Calculated properties

compound; system; theory; largest ∠C–Co–N [°]
gaseous Co(CO)2(NO)(CNMe)⁻; doublet, anion of: dicarbonyl(methyl isocyanide)(nitrosyl)cobalt; ωB97X-D3(BJ); 115
gaseous Co(CO)2(NO)(CNMe)⁺; doublet, cation of: dicarbonyl(methyl isocyanide)(nitrosyl)cobalt; ωB97X-D3(BJ); 137